TaI₅* on Al-terminated Al₃Ta(110)
functional: rev-vdW-DF2
remark: some starts fell apart, so it may be short-lived
minimum bond length from adsorbed-species tantalum to surface aluminum: 2.86 angstrom
nearest-neighbor distance from adsorbate Ta to surface Ta: 3.62 angstrom
minimum bond length from adsorbed-species iodine to surface aluminum: 2.65 angstrom
longest Ta-I bond length in the adsorbate: 2.98 angstrom